{"formula": "MgPtP", "sg": "P-6m2, no. 187", "xc": "SevenNet-l3i5 (machine-learned potential)", "heat of formation [eV/atom]": -0.7}
{"formula": "Sc2AgAl", "sg": "P4/mmm, no. 123", "case": "keeping the Sc2CuAl lattice", "xc": "r2SCAN meta-GGA", "lowest zone-center optical phonon frequency (negative if imaginary) [cm-1]": 135.9}
{"formula": "ordered Mg0.2Zn0.8Se", "sg": "I-4m2, no. 119", "case": "(001)-plane biaxial strain: -3%", "xc": "r2SCAN meta-GGA", "strain energy per atom [meV per atom]": 10.47, "mean in-plane normal stress in the tension-positive convention [GPa]": -2.467}
{"formula": "HfZrNb2Si2", "sg": "I4mm", "xc": "LDA (VWN)", "D(E) averaged from about 0.2 eV below to about 0.2 eV above EF [states/eV per atom]": 0.490}
{"formula": "BaZnBiH", "sg": "P3m1, no. 156", "xc": "MACE-MPA-0 (machine-learned potential)", "remark": "without LO-TO splitting", "top zone-centre optical mode [cm-1]": 1158}
{"formula": "RbK3S2", "sg": "P-4m2", "case": "on the lattice of CsK3S2", "xc": "r2SCAN meta-GGA", "lowest zone-center optical phonon frequency (negative if imaginary) [cm-1]": 59.46}
{"formula": "CaAuLi", "sg": "Imm2", "xc": "DFT-LDA", "lowest zone-center optical phonon frequency (negative if imaginary) [cm-1]": 55.62}
{"formula": "Nb5Fe", "sg": "P4/mmm, no. 123", "xc": "DFT-LDA", "D(E) averaged from about 0.2 eV below to about 0.2 eV above EF [states/eV per atom]": 0.958, "spin polarization P close to the Fermi level [%]": 1.98, "largest atomic spin magnetic moment [Bohr magnetons]": 0.501}
{"formula": "InGaGe2O7", "sg": "Imma, no. 74", "xc": "DFT-LDA", "heat of formation [eV/atom]": -1.9}
{"formula": "Ca8CoPt", "sg": "Fm-3m, no. 225", "xc": "HSE06 hybrid DFT", "remark": "doubtful", "Ca4Co–Ca4Pt mixing energy (Pm-3m endmembers as reference) [meV per atom]": -4.863}
{"formula": "Li3Al", "sg": "Fm-3m, no. 225", "xc": "DFT (PBEsol)", "lowest zone-center optical phonon frequency (negative if imaginary) [cm-1]": 248.9}
{"formula": "BaZnSn", "sg": "P6_3/mmc, no. 194", "xc": "HSE06 hybrid DFT", "D(E) averaged from about 0.2 eV below to about 0.2 eV above EF [states/eV per atom]": 0.169}
{"formula": "Mg2H2O3", "sg": "P-3m1, no. 164", "xc": "rVV10", "lowest zone-center optical phonon frequency (negative if imaginary) [cm-1]": 138.9}
{"formula": "AlB2PAs2", "sg": "Imm2, no. 44", "case": "[010] axis strained uniaxially by +1%", "xc": "r2SCAN meta-GGA", "strain energy per atom [meV per atom]": 1.101, "uniaxial tensile stress (negative in compression) [GPa]": 2.268}
{"formula": "MoRu", "sg": "Pmmn, no. 59", "xc": "SG4", "V/N [Å³/atom]": 14}
{"formula": "MgCuO2", "sg": "P4/mmm, no. 123", "xc": "MACE-MPA-0 (machine-learned potential)", "C11 [GPa]": 314.6, "C12 [GPa]": 202.6, "C13 [GPa]": -2.31, "C33 [GPa]": 260.8, "C44 [GPa]": -7.90}
{"formula": "W4Ru", "sg": "I4/mmm", "xc": "r2SCAN+SOC", "V/N [Å³/atom]": 16}
{"formula": "ordered Mg0.4Zn0.6Te", "sg": "I-4m2, no. 119", "xc": "TM", "computed E_gap [eV]": 1.8}
{"formula": "ordered Mo0.5W1.5Ta", "sg": "P-3m1, no. 164", "xc": "SCAN+rVV10", "heat of formation [eV/atom]": -0.1}
{"formula": "Ti2Pt2GeSi", "sg": "R3m", "case": "-2% biaxial strain in the (0001) plane", "xc": "DFT (PBEsol)", "remark": "doubtful", "static εr": 23}
{"formula": "MgZn2SbS4", "sg": "I-42m, no. 121", "xc": "PET-OMat-S (machine-learned potential)", "V/N [Å³/atom]": 24}
{"formula": "Y2ZnGeO6", "sg": "R3, no. 146", "xc": "HISS+SOC", "V/N [Å³/atom]": 11}
{"formula": "GaAl3N3P", "sg": "Amm2", "case": "at 6 GPa", "xc": "HSE06 hybrid DFT", "computed direct band gap [eV]": 0.368}
{"formula": "W2Ru6AlGa3", "sg": "I4mm", "xc": "PET-MAD-S 1.6 (machine-learned potential)", "heat of formation [eV/atom]": -0.3}
{"formula": "CSe", "sg": "Pnma, no. 62", "xc": "rVV10", "computed E_gap [eV]": 2.0}
{"formula": "TiW2Mo2C5", "sg": "P3m1", "xc": "WC", "remark": "doubtful: it includes the strain energy of another functional's geometry", "heat of formation [eV/atom]": -0.3}
{"formula": "Sc2HfNbO", "sg": "P4/mmm, no. 123", "xc": "HSE06 hybrid DFT", "D(E) averaged from about 0.2 eV below to about 0.2 eV above EF [states/eV per atom]": 0.615}
{"formula": "SrMgTiPt2", "sg": "I-4m2", "xc": "BEEF-vdW", "D(E) averaged from about 0.2 eV below to about 0.2 eV above EF [states/eV per atom]": 0.905}
{"formula": "ordered Ga0.5Al0.5Sb", "sg": "Pmm2, no. 25", "xc": "PET-OMat-S (machine-learned potential)", "heat of formation [eV/atom]": -0.1}
{"formula": "Nb3Al2", "sg": "P4/mbm", "xc": "HISS", "V/N [Å³/atom]": 17}
{"formula": "L12 Pt3Ag", "case": "[110] axis strained uniaxially by +1%", "xc": "optB88-vdW", "avg. Fermi velocity vF [10⁵ m/s]": 3.992, "strain energy per atom [meV per atom]": 0.808, "uniaxial tensile stress (negative in compression) [GPa]": 1.478}
{"formula": "InFeB2O6", "sg": "R-3, no. 148", "xc": "r2SCAN+rVV10", "remark": "not the ground state", "magnetic moment [μB per atom]": 0.5}